With ωB97X-D3(BJ), we obtain for gaseous Te(SiH3)2⁺ (doublet, cation of: bis(silyl)tellurium) a Te(center)–Si(ligand) distance of 2.544 Å and an angle between two Te–Si bonds of 90 deg.